DFT results

Task: estimate the r²SCAN result for an As dangling bond backed by one each of As, Ga and In, with a SH group added, near the interface of Al2O3 on As-terminated In0.5Ga0.5As(001) (distance from interface 1 0.9 Å, within In0.5Ga0.5As, upper (001) face ending in As and adjoining Al2O3) (remark: one site in one model; one charge is only metastable; a lower structure may be missing; the passivant also bonds to other atoms; the passivant doesn't stay bonded at the defect; the defect moves or rebonds away from this site; the same calculation in HSE06 missed its lab check).
Answer: 0/-1 trap level above the In0.5Ga0.5As valence band edge 0.54 eV and 0/-2 trap level above the In0.5Ga0.5As valence band edge 0.44 eV